Simulation summary

r2SCAN+rVV10 predicts that RbBiTe2 [R-3m] has a r2SCAN Boltzmann-transport lattice thermal conductivity κ_l along the best-conducting direction at 300 K of 1.71 W/m-K.
r²SCAN predicts that a Ti3PbN(011) slab [Cmcm] has a work function of 3.73 eV.
r²SCAN predicts that the (10-11) surface of BaCd2P2 [P-3m1] has an ionization energy of 3.75 eV.
r2SCAN+rVV10 gives SrMgIn2 [P2_1/m] (no spin) a V/N of 28.0 Å³/atom.
r²SCAN gives Ca4Cu3Mn2O4S4 [Ibam] a shear modulus G of 56 GPa and a Young's modulus E of 142 GPa.
r²SCAN gives a CdTi3N2(10-11) slab [P6_3/mmc] a surface energy of 1.83 J m⁻².
r2SCAN+U predicts that K2NiO2 [I4/mmm] has a r2SCAN+U BTE phonon MFP at 50% thermal conductivity accumulation at 300 K of 12.3 nm and a four-phonon contribution to the total scattering rate of heat-carrying phonons at 300 K (BTE, r2SCAN+U) of 19.0 %.
r²SCAN gives ZrNi4As2 [P4_2/mnm] a heat of formation of -0.57 eV/atom.
an optimally tuned hybrid (PBE-based) predicts that LaZn3As3 [Pnma] has an optimally tuned short-range exact-exchange fraction of 25.3 % and a quadratic spread of the Wannier function used to tune the functional of 4.08 Å².
perturbation theory (r2SCAN) gives Cd3SeS2 [Fdd2] a high-frequency dielectric constant used as input to AMSET of 5.8.
r²SCAN predicts that Ac2MgO2 [I4/mmm] has a net spin moment of 0.00 μ_B/atom.
Ziman's formula (on r2SCAN's electron-phonon coupling, with PBEsol's spin-orbit correction) gives HfSi2 [Fddd] (spin-orbit: if heavy) a d ln ρ_e-ph/dT at T = 300 K (r2SCAN, SOC-corrected where applicable) of 0.393 % per K.
r²SCAN gives HfGeH [C2/m] a r²SCAN fraction of the positive part of CTE(300 K) compensated by modes with γ_i < 0 of 0.00 %, a fully quasi-harmonic mean linear thermal expansivity at T = 300 K computed with r2SCAN of 8.8 ×10⁻⁶ K⁻¹ and a relaxation strength for thermoelastic damping (TED) at 300 K from r2SCAN of 10.41 parts per thousand.
r2SCAN+rVV10 gives MgPt7 [Fm-3m] a mass density of 19.18 g/cm3, an energy relative to competing phases of -18 meV per atom, a cohesion energy of 5.92 eV/atom and a total DOS at the Fermi energy of 1.12 per eV per atom.
r²SCAN gives Mn3OF5 [Cmmm] a compression modulus of 102 GPa.
r²SCAN gives ordered Mg0.25Hg0.5Cd0.25Te [I-42m] an electron effective mass m* of 0.08 mₑ.
Boltzmann equation in r2SCAN+rVV10 gives In2AlSb3 [I-4m2] an off-diagonal fraction κ_OD/κ_L at 300 K (BTE, r2SCAN) of 0.62 %, a κ_L anisotropy (max/min) at 300 K from the r²SCAN phonon BTE of 1.70, a lattice contribution to the thermal conductivity along the least conducting axis at 300 K, calculated by solving the BTE with the r²SCAN functional of 8.02 W/m-K, a r2SCAN+vdW average phonon linewidth-to-frequency ratio at 300 K of 0.8 % and an orientation-averaged phonon thermal conductivity at 300 K from r²SCAN Boltzmann transport calculations of 11.76 W/m-K.
r2SCAN+rVV10 predicts that an ordered SrZr0.2Ti0.8O3(01-18) slab [R-3m] has a surface energy of 1.41 J m⁻².
r2SCAN+rVV10 gives LiLu2Te3 [C2/m] a heat of formation of -1.41 eV/atom.
perturbation theory (r2SCAN) gives SnSiO3 [R-3] a high-frequency dielectric constant used as input to AMSET of 4.3.
r2SCAN+D4 predicts that a Ge5Te6(11-1) slab [C2/m] has a surface energy of 0.33 J m⁻².
r²SCAN gives rhombohedral perovskite LaAlO3 a mass density of 6.51 g/cm3, an energy relative to competing phases of -69 meV per atom and a cohesion energy of 6.83 eV/atom. Experiment gives it a density of 6.51 g/cm³ (rhombohedral perovskite).
Meep, on r2SCAN with the gap of HSE06 gives LaNiTeO6 [C2] a wire-grid extinction ratio (ER) at λ = 365 nm of 0.6 dB and a TM transmittance of the wire-grid polarizer at 365 nm of 95 %.
r2SCAN+U gives SrV10O15 [Cmce] a computed bandgap energy of 0.84 eV.
GW (G0W0 from r2SCAN) predicts that LaGaTe2 [P2_1/m] (start: r²SCAN) has a computed bandgap energy of 1.60 eV.
Boltzmann equation in r2SCAN, with Al's mass set to 92.3 gives AgAlTe2 [I-42d] (temperature: 300, grain: 50, mass of: Al, mass: 92.3) a relative coherence contribution to the lattice thermal conductivity at 300 K (BTE, r2SCAN, one element's mass changed) of 4.39 %, a 4-phonon to total scattering rate ratio τ_4ph⁻¹/τ_tot⁻¹ for heat-carrying modes with one element's mass rescaled (phonon BTE, r2SCAN, 300 K) of 23.1 %, a phonon mean free path at 50% cumulative lattice thermal conductivity at 300 K (BTE, r2SCAN, one element's mass changed) of 96.4 nm, a lattice thermal conductivity along the a axis at 300 K from the Boltzmann transport equation in r2SCAN with the atomic mass of one element changed of 1.85 W/m-K, a b-axis lattice thermal conductivity at 300 K (BTE, r2SCAN) with the atomic mass of one element changed of 1.85 W/m-K and a c-axis lattice thermal conductivity at 300 K from the Boltzmann transport equation in r2SCAN with the atomic mass of one element altered of 1.87 W/m-K.
linear response in r2SCAN predicts that KPd2In3 [Cmcm] has an electron-phonon mass enhancement parameter λ at the r2SCAN level, after any spin-orbit coupling correction of 0.42.
Ziman's formula (on r2SCAN's electron-phonon coupling, with PBEsol's spin-orbit correction) predicts that NaIrP [P4/nmm] has a d ln ρ_e-ph/dT at T = 300 K (r2SCAN, SOC-corrected where applicable) of 0.363 % per K.
HSEsol gives ordered Mg0.5Cd0.5Te0.25Se0.75 [C2] (remark: without LO-TO splitting) a highest phonon wavenumber at q = 0 (without LO–TO splitting) of 290 cm^-1.
Eliashberg theory (on r2SCAN's linear response, with PBEsol's spin-orbit correction) predicts that HgSbP [P3m1] has a clean-limit coherence length (r2SCAN, with any SOC correction) of 163 nm, an electron–phonon coupling constant times mean square phonon energy (r2SCAN, including any spin–orbit correction) of 157 meV² and an ω_log (r2SCAN, with any SOC correction) of 6.7 meV.
r2SCAN+rVV10 predicts that an AlCl3(111) slab [C2/m] has a surface energy of 0.10 J m⁻².
r2SCAN's bands fitted to HSE06's (with spin-orbit coupling) predicts that CuZn2AlTe4 [I-42m] has an input bandgap (HSE06+SOC) of 2.03 eV.